When the (100) surface of LaTaN3 in P21/c is calculated with r2SCAN meta-GGA (remark: may be polar), the surface energy per unit area is 1.2 J m-2. When the (221) facet of tetragonal calcium boride CaB4 in #127 is calculated with r2SCAN meta-GGA, the surface energy per unit area is 1.9 J m-2. We ran r2SCAN+rVV10 on the (0001) facet of rhombohedral strontium telluride Sr2Te in #166 and found that its surface energy per unit area is 0.5 J m-2. When the (010) surface of ZrTi3N4 in Cmmm is calculated with DFT (PBEsol), the surface energy per unit area is 1.5 J m-2. We ran r2SCAN meta-GGA on the (30-34) facet of hexagonal Th-Pb compound Th5Pb4 in #193 and found that its surface energy per unit area is 1.1 J m-2. We ran r2SCAN meta-GGA on the (101) surface of Ca16TiSi7O32 in P1 and found that its surface energy per unit area is 1.0 J m-2. When the (11-24) surface of TiIrZn in P63/mmc is calculated with r2SCAN meta-GGA, the surface energy per unit area is 1.7 J m-2. When the (10-12) facet of hexagonal zirconium tin nitride Zr2SnN in #194 is calculated with r2SCAN meta-GGA, the surface energy per unit area is 1.5 J m-2. When the (111) surface of Ag26CrF27 in Fm-3m is calculated with r2SCAN meta-GGA (remark: perhaps lowered by a distortion), the surface energy per unit area is 0.5 J m-2. When the (100) facet of orthorhombic TlBrCl in #42 is calculated with r2SCAN+rVV10, the surface energy per unit area is 0.1 J m-2. We ran r2SCAN meta-GGA on the (001) facet of orthorhombic potassium copper zirconium sulfide KCuZrS3 in #63 and found that its surface energy per unit area is 0.5 J m-2. We ran r2SCAN+rVV10 on the (10-14) surface of Ag4Sn3Se8 in R-3m and found that its surface energy per unit area is 0.4 J m-2. We ran r2SCAN+rVV10 on the (111) facet of fluorite CaF2 and found that its surface energy per unit area is 0.6 J m-2. Experiment gives the (111) surface of CaF2 (Fm-3m) a surface energy of 0.45 J/m² ((111) face, 298 K). When the (10-12) surface of Sc4Se3S in P-3m1 is calculated with r2SCAN meta-GGA, the surface energy per unit area is 1.0 J m-2. We ran r2SCAN meta-GGA on the (110) facet of cubic lanthanum indium aluminum oxide La8InAl7O24 in #221 (remark: may be polar) and found that its surface energy per unit area is 1.8 J m-2. When the (0001) facet of rhombohedral Y-Ag-Zn compound Y2AgZn16 in #160 is calculated with r2SCAN meta-GGA, the surface energy per unit area is 1.1 J m-2. When the (121) facet of orthorhombic Hf-V-W compound HfVW in #74 is calculated with r2SCAN meta-GGA, the surface energy per unit area is 2.7 J m-2. We ran r2SCAN meta-GGA on the (10-1) facet of monoclinic Ag2MgGeO4 in #7 (remark: may be polar) and found that its surface energy per unit area is 0.9 J m-2. When the (001) surface of Hf3Zr2N4 in C2/m is calculated with r2SCAN meta-GGA, the surface energy per unit area is 2.2 J m-2. When the (0001) facet of hexagonal yttrium cobalt boride YCo3B2 in #191 (spin-unpolarized) is calculated with RPBE, the surface energy per unit area is 2.2 J m-2. We ran r2SCAN meta-GGA on the (101) facet of ζ-Fe2N-type W2C and found that its surface energy per unit area is 2.9 J m-2. We ran r2SCAN+rVV10 on the (112) facet of tetragonal ZrCuSiAs in #129 and found that its surface energy per unit area is 1.6 J m-2. When the (110) facet of tetragonal magnesium iridium aluminum boride Mg2Ir5AlB2 in #127 is calculated with r2SCAN meta-GGA, the surface energy per unit area is 2.2 J m-2. We ran r2SCAN meta-GGA on the (001) facet of orthorhombic zirconium indium nitride Zr4InN2 in #63 and found that its surface energy per unit area is 1.7 J m-2. When the (01-12) facet of rhombohedral Ta6C3N in #146 is calculated with r2SCAN meta-GGA, the surface energy per unit area is 2.6 J m-2. When the (20-21) facet of hexagonal scandium copper aluminum silicide Sc3CuAl3Si2 in #189 is calculated with r2SCAN meta-GGA, the surface energy per unit area is 1.4 J m-2. We ran r2SCAN+rVV10 on the (010) facet of orthorhombic scandium indium selenide ScInSe3 in #36 and found that its surface energy per unit area is 0.1 J m-2. We ran r2SCAN meta-GGA on the (311) facet of monoclinic Fe-Pt compound Fe3Pt7 in #12 and found that its surface energy per unit area is 1.9 J m-2. We ran r2SCAN+rVV10 on the (211) surface of Mg2AuInTe4 in I-42m and found that its surface energy per unit area is 0.5 J m-2. When the (111) facet of cubic Au-Al compound AuAl31 in #221 is calculated with r2SCAN meta-GGA, the surface energy per unit area is 0.9 J m-2. We ran r2SCAN+rVV10 on the (201) facet of tetragonal BaTaO2N in #123 and found that its surface energy per unit area is 1.3 J m-2. We ran r2SCAN+rVV10 on the (01-12) facet of rhombohedral ZnSn(BO3)2 in #148 and found that its surface energy per unit area is 1.2 J m-2.